{"formula": "triclinic ordered NiZr0.5Ti0.5", "sg": "P-1", "case": "superlattice period 4 + 4", "xc": "DFT-PBEsol", "average distance from Zr to its 7 nearest neighbors [Å]": 2.652}